Simulation summary

CsInCl2 in Cmcm by GGA-PBE → largest Cl–ligand distance in the first coordination shell 3.566 Å
ordered AgCl0.6I0.4 in Immm, No. 71, (001) in-plane biaxial strain of +2% by GGA-PBEsol → largest Cl–ligand distance in the first coordination shell 2.916 Å, out-of-plane strain normal to (001) -2.622 %
CrAlO2Cl2 in Pmm2, +1.5% uniaxial strain along [010] by rev-vdW-DF2 → largest Cl–ligand distance in the first coordination shell 2.313 Å, average strain perpendicular to the loading direction -0.335 %
CdBiS2Cl in Pnma, No. 62, (100) in-plane biaxial strain of -2% by GGA-PBEsol → largest Cl–ligand distance in the first coordination shell 2.650 Å, out-of-plane strain normal to (100) 2.442 %